At the B3LYP-D4/C-PCM level, the first intermediate in the aqueous cleavage of the Si-C bond of SiF3-CH=CH2 (a cluster model of a low-k film, as made or after a plasma) by OH⁻ (3 further explicit waters, etchant at 1 mol/L, associative path; at this point: adduct) shows a d(Si–C) for the bond to the leaving group of 1.872 Å, a Si-O bond length (entering group) of 1.689 Å and an entering group–reaction centre–leaving group bond angle of 125 deg.